[r²SCAN+SOC] monoclinic ZrCu2STe2 (#12): electron band mass = 1.11 m_0